{"compound": "BaAgF4", "space_group": "I4/mcm", "method": "r2SCAN meta-GGA", "⟨μ_spin(Ag)⟩ including induced moments [μB]": 1}
{"compound": "Pb₂CuCl₆", "space_group": "P2₁/c", "method": "r²SCAN+U+rVV10", "⟨μ_spin(Cu)⟩ including induced moments [μB]": 1}
{"compound": "Ca₂ScWO₆", "space_group": "C2/m", "method": "r²SCAN+U", "⟨μ_spin(W)⟩ including induced moments [μB]": 1}
{"compound": "Rb4RuO5", "space_group": "C2", "method": "r2SCAN meta-GGA", "⟨μ_spin(Ru)⟩ including induced moments [μB]": 1.98}
{"compound": "TiMnNiGa", "space_group": "F4̄3m", "method": "r2SCAN meta-GGA", "⟨μ_spin(Mn)⟩ including induced moments [μB]": 3.49}
{"compound": "SrMgIrO6", "space_group": "P312", "method": "r2SCAN meta-GGA", "⟨μ_spin(Ir)⟩ including induced moments [μB]": 0.97}
{"compound": "CsCr(PO₄)₂", "space_group": "C2/m", "method": "r2SCAN meta-GGA", "⟨μ_spin(Cr)⟩ including induced moments [μB]": 1}
{"compound": "WSi₂O₆", "space_group": "C2/c", "method": "r²SCAN+U", "⟨μ_spin(W)⟩ including induced moments [μB]": 2}
{"compound": "HgFeHF₆", "space_group": "P1", "method": "r²SCAN+U", "remark": "Some of its fitted couplings may be false, so none of these values can be relied on", "⟨μ_spin(Fe)⟩ including induced moments [μB]": 5}
{"compound": "Ba₃Ta₂MoO₉", "space_group": "P3̄m1", "method": "r2SCAN meta-GGA", "⟨μ_spin(Mo)⟩ including induced moments [μB]": 1.99}
{"compound": "BaIrF₆", "space_group": "R3̄", "method": "r2SCAN meta-GGA", "⟨μ_spin(Ir)⟩ including induced moments [μB]": 1}
{"compound": "NiRuSbO₆", "space_group": "P3̄1c", "method": "r2SCAN meta-GGA", "⟨μ_spin(Ni)⟩ including induced moments [μB]": 1.9, "⟨μ_spin(Ru)⟩ including induced moments [μB]": 2.78}